With r2SCAN+SOC, we obtain for Mg6La4CdAg (#42) a density of states N(E) averaged over approximately EF ± 0.4 eV of 0.782 states/eV per atom.
With rev-vdW-DF2, we obtain for Ti3CoIr2Al6 (#65) a density of states N(E) averaged over approximately EF ± 0.4 eV of 0.668 states/eV per atom.
Calculations on NiIrCo2 (F222) with r2SCAN+rVV10 yield a density of states N(E) averaged over approximately EF ± 0.4 eV of 0.783 states/eV per atom, a spin polarization near the Fermi level of -40.68 %, a largest on-site spin moment of 2.043 Bohr magnetons and an E_mix (ref. IrCo and NiCo, both I41/amd) of -26.61 meV per atom.
Calculations on Cd6S3SeTe2 (#12) with LDA yield a density of states N(E) averaged over approximately EF ± 0.4 eV of 0.228 states/eV per atom.
Calculations on Mg3Hf5ZrIn3 (#2) with r2SCAN yield a density of states N(E) averaged over approximately EF ± 0.4 eV of 0.767 states/eV per atom, a maximum zone-centre vibrational frequency of the computational cell of 274.1 cm⁻¹ and an E_mix (ref. MgZr2In and MgHf2In, both P4/mmm) of -0.623 meV per atom.
Calculations on Mg2LaScMn4Al2 (C222) with PBEsol yield a density of states N(E) averaged over approximately EF ± 0.4 eV of 0.956 states/eV per atom, a spin polarization near the Fermi level of 6.42 %, an arithmetic mean of the Voigt and Reuss shear moduli of 34.91 GPa, an E_Hill of 91.90 GPa, a maximum zone-centre vibrational frequency of the computational cell of 359.7 cm⁻¹ and a largest on-site spin moment of 1.095 Bohr magnetons.
Calculations on Ir6Cu3MgZn2 (Cmm2) with PBEsol (remark: doubtful: it relaxed to a cell whose proportions differ from the given one's by over 8%) yield a density of states N(E) averaged over approximately EF ± 0.4 eV of 0.716 states/eV per atom, an arithmetic mean of the Voigt and Reuss shear moduli of 98.08 GPa, an E_Hill of 252.8 GPa, a maximum zone-centre vibrational frequency of the computational cell of 311.8 cm⁻¹, an E_mix (ref. Ir2CuZn and Ir2CuMg, both P4mm) of -7.785 meV per atom and a Poisson's ratio νH in the Hill approximation of 0.288.
Calculations on Mg6Ti2NbPb3 (#12) with r2SCAN yield a density of states N(E) averaged over approximately EF ± 0.4 eV of 0.609 states/eV per atom, a maximum zone-centre vibrational frequency of the computational cell of 294.0 cm⁻¹ and an E_mix (ref. Mg2TiPb and Mg2NbPb, both P4/mmm) of -0.269 meV per atom.